Calculated properties

Q: What does r2SCAN+rVV10 give for Hf₀.₅Zr₀.₅O₂:Ti (Pca2₁, Ti on 12.5% of cation sites) (clamped to the polar phase's (111) plane at +2% biaxial strain, in its own lowest orientation, one quasi-random Hf14Zr14Ti4O64 cell)?
A: The effective coordination number of O is 3.2 and the mean bond length of O is 2.110 Å.

Task: estimate the r2SCAN+rVV10 result for Pca2₁ HfO₂ with Ca on 3.12% and W on 3.12% of the cation sites (stress-free, one quasi-random Hf30CaWO64 cell).
Answer: effective coordination number of O 3.3 and mean bond length of O 2.122 Å

Q: What does r2SCAN+rVV10 give for Hf₀.₇₅Zr₀.₂₅O₂ in the tetragonal P42/nmc structure with Ga replacing 12.5% of the cations, charge-balanced by vacancies on 3.12% of the O sites (stress-free, one quasi-random Hf21Zr7Ga4O62 cell) (remark: the tetragonal cell is distorted, and is tetragonal only on average)?
A: The effective coordination number of O is 3.2 and the mean bond length of O is 2.102 Å.

Q: What does r2SCAN+rVV10 give for Hf₀.₅Zr₀.₅O₂:Li (Pca2₁, 6.25% cation-site substitution, 4.69% of O sites vacant for charge balance) (stress-free, one quasi-random Hf15Zr15Li2O61 cell) (remark: the polar phase is strongly distorted)?
A: The effective coordination number of O is 3.4 and the mean bond length of O is 2.125 Å.

Q: What does r2SCAN+rVV10 give for Al-substituted Pbca Hf₀.₅Zr₀.₅O₂ (antipolar orthorhombic), Al/(all cations) = 12.5%, compensating O vacancy site fraction = 3.12% (clamped to the polar phase's (001) plane at +2% biaxial strain, in its own lowest orientation, one quasi-random Hf14Zr14Al4O62 cell)?
A: The effective coordination number of O is 3.2 and the mean bond length of O is 2.108 Å.

Q: What does r2SCAN+rVV10 give for Hf₀.₇₅Zr₀.₂₅O₂:Si (Pca2₁, Si on 6.25% of cation sites) (stress-free, one quasi-random Hf23Zr7Si2O64 cell)?
A: The effective coordination number of O is 3.1 and the mean bond length of O is 2.082 Å.

Q: What does r2SCAN+rVV10 give for Hf₀.₅Zr₀.₅O₂:Ce (Pca2₁, Ce on 6.25% of cation sites) (clamped to the polar phase's (001) plane at +3% biaxial strain, in its own lowest orientation, one quasi-random Hf15Zr15Ce2O64 cell)?
A: The effective coordination number of O is 3.3 and the mean bond length of O is 2.154 Å.

Task: estimate the r2SCAN+rVV10 result for rock-salt Zn₀.₆₇Mg₀.₃₃O with 4.17% La substitution and 2.08% compensating cation vacancies (both per cation site) (stress-free, one quasi-random Zn29Mg16La2O48 cell).
Answer: effective coordination number of O 5.6 and mean bond length of O 2.125 Å

Task: estimate the r2SCAN+rVV10 result for polar orthorhombic (Pca21) ZrO2 with La on 3.12% of the cation sites and V on 3.12% of the cation sites (stress-free, one quasi-random Zr30LaVO64 cell).
Answer: effective coordination number of O 3.2 and mean bond length of O 2.128 Å